First-principles data

Within harmonic transition-state theory on rev-vdW-DF2, H loss from cyclo[C(CH2)CCCCHCH]* to the surface, giving cyclo[C(CH)CCCCHCH]* + H*, on Ru(10-15) (remark: this method missed its lab check on barriers) is found to have a log10(k1/s⁻¹), forward step, T = 200 °C of 7.7, a log10(k1/s⁻¹), forward step, T = 300 °C of 8.6, a log10(k1/s⁻¹), forward step, T = 400 °C of 9.3 and a log10 of the reverse reaction rate per site in s⁻¹ at unit coverages and 300 °C of 8.0.
the reaction SiHI2* → SiHI* + I* on Si-terminated NiSi2(111) was studied in harmonic transition-state theory on RPBE//rev-vdW-DF2, where its log10(k1/s⁻¹), forward step, T = 200 °C equals 5.5, its log10(k1/s⁻¹), forward step, T = 300 °C equals 6.7, its log10(k1/s⁻¹), forward step, T = 400 °C equals 7.6 and its log10 of the reverse reaction rate per site in s⁻¹ at unit coverages and 300 °C equals 5.8.
CHNH* dissociation into CH* and NH* on Mo(321) was studied in harmonic transition-state theory on r2SCAN+rVV10//rev-vdW-DF2 (remark: the same calculation in rev-vdW-DF2 missed its lab check on barriers), where its log10(k1/s⁻¹), forward step, T = 200 °C equals 7.3, its log10(k1/s⁻¹), forward step, T = 300 °C equals 8.3, its log10(k1/s⁻¹), forward step, T = 400 °C equals 9.1 and its log10 of the reverse reaction rate per site in s⁻¹ at unit coverages and 300 °C equals -2.0.
Within harmonic transition-state theory on r2SCAN+rVV10//rev-vdW-DF2, CH3CH_ad → CH2CH_ad + H_ad on IrSi (011) (Si-terminated, axes b < a < c) (remark: the same calculation in rev-vdW-DF2 missed its lab check on barriers) is found to have a log10(k1/s⁻¹), forward step, T = 200 °C of 2.1, a log10(k1/s⁻¹), forward step, T = 300 °C of 4.0, a log10(k1/s⁻¹), forward step, T = 400 °C of 5.4 and a log10 of the reverse reaction rate per site in s⁻¹ at unit coverages and 300 °C of 3.1.